Simulation summary

formula & case & functional & remark & result \\
\hline
fluorine incorporated in place of oxygen in a low-density amorphous InGaZnO$_{4}$ network (mass density 4.75 g/cm³) & per-site values, averaged & HSE06 (relaxed in HSE06) & a learned potential made the glass; not checked against measurements; some of its traps are shallow in r2SCAN, and may ionise in a larger cell & (1+/1-) thermodynamic transition level below the conduction band edge -0.25 eV \\
molecular O$_{2}$ interstitial defect in amorphous InZnO (In/Zn = 5/1) & void-adjacent site average & HSE & a learned potential made the glass; not checked against measurements, and a related check on crystals missed & (0/2-) thermodynamic transition level below the conduction band edge 0.16 eV; (0/1-) thermodynamic transition level below the conduction band edge 0.41 eV; (1-/2-) thermodynamic transition level below the conduction band edge -0.07 eV \\
amorphous indium gallium zinc oxide (In:Ga:Zn = 5:1:6 in atomic ratio) with interstitial oxygen & at a site where it rests at charge 0 as a peroxide ion, with O bonded to Zn at 2.00 Å, In at 2.18 Å, and O bonded to Zn at 2.05 Å, In at 2.20 Å, In at 2.34 Å & DD-PBE0 & a learned potential made the glass; not checked against measurements, and a related check on crystals missed; a single hole may be bound too weakly; one site in one model; includes a lasting rearrangement of the glass & (0/1-) thermodynamic transition level below the conduction band edge 0.88 eV; (1-/2-) thermodynamic transition level below the conduction band edge 1.58 eV; (0/1-) thermodynamic transition level above the valence band edge 2.09 eV; (1-/2-) thermodynamic transition level above the valence band edge 1.38 eV \\
interstitial O in amorphous In-Ga oxide (In:Ga = 2:1) & at a site where it rests at charge 0 as a peroxide ion, with O bonded to In at 2.14 Å, In at 2.15 Å, and O bonded to In at 2.27 Å, In at 2.28 Å, In at 2.63 Å & HSE06 (relaxed in HSE06) & a learned potential made the glass; not checked against measurements, and a related check on crystals missed; one site in one model; a lower form of another sort isn't counted & (1-/2-) thermodynamic transition level below the conduction band edge 1.28 eV; (1-/2-) thermodynamic transition level above the valence band edge 1.07 eV \\
single F-for-O substitution in an amorphous oxide with cation composition In:Ga:Zn = 3:2:1 & fourfold-coordinated O site, originally 1.87 Å from Ga, 2.04 and 2.09 Å from two Zn, 2.10 Å from In & DD-PBE0 & a learned potential made the glass; not checked against measurements; one site in one model & (1+/1-) thermodynamic transition level below the conduction band edge -0.62 eV \\
peroxide defect formed by hole self-trapping (charge state +2) in amorphous In-Ga-Zn-O (In:Ga:Zn = 2:3:1) & on atoms at most a few Å from an O site at the VB maximum, starting bond distances to Ga/Zn/In = 1.90/1.96/2.09 Å & HISS & a learned potential made the glass; not checked against measurements, and a related check on crystals missed; one site in one model & (2+/0) thermodynamic transition level below the conduction band edge 2.32 eV; (2+/0) thermodynamic transition level above the valence band edge 1.43 eV \\
interstitial O in amorphous Ga-Zn-O with an Ga/Zn atomic ratio of 5/1 & at a site where it rests at charge 0 as a peroxide ion, with O bonded to Ga at 1.90 Å, Ga at 2.23 Å, Zn at 2.36 Å, and O bonded to Ga at 1.96 Å, Ga at 2.08 Å & HSE & a learned potential made the glass; not checked against measurements, and a related check on crystals missed; the RPA puts such levels lower in energy; one site in one model & (0/2-) thermodynamic transition level below the conduction band edge 1.82 eV \\
peroxide state of self-trapped holes (charge +2) in amorphous In-Zn oxide with cation ratio In:Zn = 1:2 & on atoms within a few Å of an O site at the top of the valence band, originally bonded to Zn at 1.92 Å, Zn at 1.94 Å, In at 2.09 Å, Zn at 2.10 Å & HSE & a learned potential made the glass; not checked against measurements, and a related check on crystals missed; one site in one model & (2+/0) thermodynamic transition level below the conduction band edge 1.44 eV; (2+/0) thermodynamic transition level above the valence band edge 0.58 eV \\